Compound	System	Method	Effective coordination number of nitrogen	Average bond length of N [Å]
NaCl-type Al₀.₇₅Sc₀.₂₅N with Gd substituting 8.33% of the cations	zero pressure, one Al₃₂Sc₁₂Gd₄N₄₈ SQS	r2SCAN+rVV10	5.5	2.106
wurtzite Al₀.₆₇Sc₀.₃₃N containing 12.5 at.% indium relative to total cations	zero pressure, one Al₂₆Sc₁₆In₆N₄₈ SQS	r2SCAN+rVV10	3.7	1.972